Computed values

formula, method, remark, ΔE_diss(0 K) [eV]
gas-phase dissociation SiCl2(PMe3)⁻ → SiCl2⁻ + PMe3, ωB97M-V//ωB97X-D3(BJ), not checked against measurements, 0.08
gas-phase dissociation AlMe(CF3)⁺ (rearranged) → AlMe⁺ + CF3, ωB97M-V//ωB97X-D3(BJ), not checked against measurements, 3.83